Compound & Symmetry & Case & observed & Method & Theoretical widest gap near the Fermi level [eV] & Theoretical gap between filled and empty levels [eV] \\
\hline
Zr$_{2}$Sn$_{3}$S$_{5}$Se$_{5}$ & P3m1, #156 & neutral zirconium vacancy (next to 3 S and 3 Se), 45-atom host supercell & - & HSE06+D3(BJ) & 1.081 & 1.081 \\
Cd$_{3}$PCl$_{3}$ & Pm, #6 & - & Cd3PCl3 (phase not stated): optical gap = 2.7 eV (UV-visible absorption) & AM05 & 1.441 & 1.441 \\